GGA-PBEsol gives HfTaGa (Ima2) (remark: without LO-TO splitting) an ω_max(Γ) of 273 cm-1.
r²SCAN gives Ba3SrNb2O9 (P-3m1) (-4.5% biaxial strain in the (10-10) plane) (remark: without LO-TO splitting) an ω_max(Γ) of 862 cm-1.
PET-OMat-S (machine-learned potential) gives ZrNi2Zn3 (P6/mmm) (remark: without LO-TO splitting) an ω_max(Γ) of 332 cm-1.
r2SCAN+D3(BJ) gives HfSn3S3Se5 (P3m1) (ε = +1.5% along [11-20], all other strain components zero) (remark: without LO-TO splitting) an ω_max(Γ) of 323 cm-1.
r2SCAN+D3(BJ)-ATM gives FrLuSe2 (R-3m) (remark: without LO-TO splitting) an ω_max(Γ) of 172 cm-1.
PET-MAD-S 1.6 (machine-learned potential) gives KBrI2 (P63/mmc) (remark: without LO-TO splitting) an ω_max(Γ) of 172 cm-1.
r²SCAN predicts that cadmium cyanamide (CdCN2) (R-3m) ([11-20], [1-100] shear strain component = +1.2%) (remark: without LO-TO splitting) has an ω_max(Γ) of 2043 cm-1.
PET-OMat-S (machine-learned potential) gives Nb2ZnC (P63/mmc) (biaxial ε∥ = +1%, (10-10) plane) (remark: without LO-TO splitting) an ω_max(Γ) of 646 cm-1.
r2SCAN+D4 gives B2Al4P3As3 (P3m1) (remark: without LO-TO splitting) an ω_max(Γ) of 657 cm-1.
r²SCAN predicts that L12 VIr3 (ε = +3% along [001], all other strain components zero) (remark: without LO-TO splitting) has an ω_max(Γ) of 175 cm-1.
GGA-PBEsol gives chalcopyrite ZnGeSb2 (I-42d) (remark: without LO-TO splitting) an ω_max(Γ) of 222 cm-1.
MACE-MPA-0 (machine-learned potential) gives LaAuO2 (R-3m) (biaxial ε∥ = +1.5%, (0001) plane) (remark: without LO-TO splitting) an ω_max(Γ) of 585 cm-1.
GGA-PBEsol gives SrAl2S2Se2 (Cccm) (remark: without LO-TO splitting) an ω_max(Γ) of 474 cm-1.
PET-OMat-S (machine-learned potential) gives Ge4SSe3 (R-3m) (remark: without LO-TO splitting) an ω_max(Γ) of 217 cm-1.
SevenNet-l3i5 (machine-learned potential) gives NiPtCu8 (P2/m) (remark: without LO-TO splitting) an ω_max(Γ) of 267 cm-1.
SevenNet-l3i5+D3(BJ) (machine-learned potential) predicts that LiHfNO (Pmmn) (remark: without LO-TO splitting) has an ω_max(Γ) of 577 cm-1.
MACE-MPA-0 (machine-learned potential) gives AlZr2Sn (I4/mmm) (remark: without LO-TO splitting) an ω_max(Γ) of 242 cm-1.
PET-OMAD-S (machine-learned potential) predicts that MoSi2-type Au2Al (I4/mmm) (+1% biaxial strain in the (110) plane) (remark: without LO-TO splitting) has an ω_max(Γ) of 216 cm-1.
GGA-PBEsol gives SrCa2Ga2As4 (C2/m) (remark: without LO-TO splitting) an ω_max(Γ) of 250 cm-1.
PET-OMat-S (machine-learned potential) predicts that Sr2Ir3Ag (R-3m) (remark: without LO-TO splitting) has an ω_max(Γ) of 195 cm-1.
r²SCAN predicts that Au2InAlS2Se2 (C2) (remark: without LO-TO splitting) has an ω_max(Γ) of 463 cm-1.
r²SCAN gives BaPdZn2Ga (Imm2) (at 2 GPa) (remark: without LO-TO splitting) an ω_max(Γ) of 199 cm-1.
GGA-PBEsol gives Ba2Pd3 (Immm) (constrained to the Sr2Pd3 lattice) (remark: without LO-TO splitting) an ω_max(Γ) of 197 cm-1.
MACE-MPA-0 (machine-learned potential) gives Hf3VAl2C2 (P3m1) (remark: without LO-TO splitting) an ω_max(Γ) of 497 cm-1.